First-principles data

Task: estimate the r2SCAN meta-GGA result for tetragonal Cu₅SnAs [P4/mmm].
Answer: ε″ (interband, 0.5 eV) 59, ε″ (interband, 0.75 eV) 39, ε″ (interband, 1 eV) 22, ε″ (interband, 1.25 eV) 16, ε″ (interband, 1.5 eV) 13 and ε″ (interband, 2 eV) 12

Q: What does r2SCAN meta-GGA give for orthorhombic Sr₃Pt₃Sn [Cmcm]?
A: The ε″ (interband, 0.5 eV) is 69, the ε″ (interband, 0.75 eV) is 31, the ε″ (interband, 1 eV) is 25, the ε″ (interband, 1.25 eV) is 16, the ε″ (interband, 1.5 eV) is 14 and the ε″ (interband, 2 eV) is 12.

Task: estimate the r2SCAN meta-GGA result for trigonal Ba₆RhPdIn [P312].
Answer: ε″ (interband, 3 eV) 6.2 and ε″ (interband, 5 eV) 2.8

Task: estimate the r2SCAN meta-GGA result for MnFe3Si8 [P4/mmm].
Answer: ε″ (interband, 0.5 eV) 28, ε″ (interband, 0.75 eV) 20, ε″ (interband, 1 eV) 12, ε″ (interband, 1.25 eV) 8.8, ε″ (interband, 1.5 eV) 7.9 and ε″ (interband, 2 eV) 15

Task: estimate the r2SCAN meta-GGA result for orthorhombic ordered Mg₁.₅Zn₁.₅Ga₄ [Immm].
Answer: ε″ (interband, 3 eV) 16 and ε″ (interband, 5 eV) 2.7

Q: What does r2SCAN meta-GGA give for monoclinic SrPdAu₁₁ [C2/m]?
A: The ε″ (interband, 3 eV) is 10 and the ε″ (interband, 5 eV) is 5.2.

Task: estimate the r2SCAN meta-GGA result for monoclinic CaAgZn [C2/m].
Answer: ε″ (interband, 0.5 eV) 74, ε″ (interband, 0.75 eV) 39, ε″ (interband, 1 eV) 27, ε″ (interband, 1.25 eV) 20, ε″ (interband, 1.5 eV) 20 and ε″ (interband, 2 eV) 15

Q: What does r2SCAN meta-GGA give for tetragonal ordered Ta₀.₅Nb₀.₅SiAs [P4mm]?
A: The ε″ (interband, 3 eV) is 26 and the ε″ (interband, 5 eV) is 16.

Task: estimate the r2SCAN meta-GGA result for orthorhombic TaRh₂Pt₃ [Fddd].
Answer: ε″ (interband, 0.5 eV) 157, ε″ (interband, 0.75 eV) 118, ε″ (interband, 1 eV) 75, ε″ (interband, 1.25 eV) 54, ε″ (interband, 1.5 eV) 38 and ε″ (interband, 2 eV) 25

Q: What does r²SCAN+rVV10 give for Ba2AuAs3 [Fmmm]?
A: The ε″ (interband, 3 eV) is 11 and the ε″ (interband, 5 eV) is 6.4.

Q: What does r²SCAN+U give for trigonal K₃MnRe₂O₉ [P-3m1]?
A: The ε″ (interband, 3 eV) is 5.6 and the ε″ (interband, 5 eV) is 2.6.

Q: What does r2SCAN meta-GGA give for orthorhombic YSc₂Ag [Immm]?
A: The ε″ (interband, 3 eV) is 8.3 and the ε″ (interband, 5 eV) is 3.7.